First-principles data

When the (3 1 0) anti-phase boundary with a 1/2[1 1̄ 1] shift in CsCl-structured OsAl is calculated with r2SCAN, the distance from the center of the largest interstitial hole to the nearest nucleus is 1.77 angstrom.